DFT results

| compound | case | theory | remark | quadrupole coupling C_Q of ⁷¹Ga [MHz] |
|---|---|---|---|---|
| low-density amorphous structure of InGaZnO₄ at 5.24 grams per cubic centimetre | Ga atom (bonded to 4 O; 3.35 Å from the defect) at an O vacancy holding two H (charge 0; as two H on metals; the missing O was bonded to 2 In and 2 Zn; nearest metals Zn at 2.1 Å, In at 2.2 Å, Zn at 2.6 Å, In at 3.2 Å and Ga at 3.4 Å) | HSE06 on r2SCAN geometries | such values missed their lab check; a learned potential made the glass; includes a lasting rearrangement of the glass | -15.6 |